Calculations on GaNbTe (space group I4/mmm) with r2SCAN meta-GGA yield a bulk modulus of 43 GPa.
Calculations on IrPSe (space group P2₁3) with r2SCAN meta-GGA yield a bulk modulus of 187 GPa.